Simulation summary

Crystal, Symmetry, Method, ε2^inter(0.5 eV), ε2^inter(0.75 eV), ε2^inter(1 eV), ε2^inter(1.25 eV), ε2^inter(1.5 eV), ε2^inter(2 eV)
HfFeSb, No. 216, DFT-r2SCAN, 18, 5.1, 5.2, 6.5, 3.4, 13